DFT results

According to PBEsol, BP (R-3m) (remark: doubtful: it includes the strain energy of another functional's geometry) has an energy of formation of -0.34 eV per atom. Experiment gives BP (cubic, F-43m) a formation enthalpy of -27.6 kcal/mol (298 K). At the LDA level, Au<sub>3</sub>Bi<sub>3</sub>In<sub>2</sub>Sn (P3m1) shows an energy of formation of -0.05 eV per atom. At the LDA level, In<sub>5</sub>AlAs<sub>6</sub> (Cm) (remark: doubtful: it includes the strain energy of another functional's geometry) shows an energy of formation of -0.22 eV per atom. According to rev-vdW-DF2, SnBiSbTe<sub>4</sub> (C2/m) has an energy of formation of -0.22 eV per atom.